titanium tungsten nitride (TiWN) (Cm); AM05; formation energy per atom: -1.06 eV/atom
CrMnC₂O₆ (R3̄); GGA-PBE; formation energy per atom: -1.41 eV/atom
ordered PbSe₀.₅S₀.₅ (P4mm); rev-vdW-DF2; formation energy per atom: -0.60 eV/atom
indium selenide (In₆Se₇) (P2₁/m); GGA-PBEsol; formation energy per atom: -0.48 eV/atom
ordered Zr₀.₇₅Ti₀.₂₅O₂ (I4̄2m); GGA-PBEsol; formation energy per atom: -3.44 eV/atom
hafnium selenide (HfSe₂) (P2₁/c); PET-MAD-S 1.6 (machine-learned potential) (remark: doubtful: it includes the strain energy of another functional's geometry); formation energy per atom: -1.39 eV/atom
Ge₂AlTaO₆ (Fm3̄m); GGA-PBE (remark: doubtful: it includes the strain energy of another functional's geometry); formation energy per atom: -1.89 eV/atom
intermetallic PtAu₂ (Cmcm); DFT-LDA (remark: doubtful: it includes the strain energy of another functional's geometry); formation energy per atom: 0.08 eV/atom